Calculated properties

When fcc Rh asymmetric Σ75 grain boundary (3 -4 0)/(2 -11 10) (52.2°) with interstitial O (site ranked 20 of 164 from the most stable by a learned potential, 0.92 solute atoms per nm²) is calculated with GGA-PBEsol (remark: not checked against measurements; the solute changed the boundary's structure), the impurity segregation energy from the most stable site in the rhodium bulk (negative if the impurity is bound) is -1.51 eV.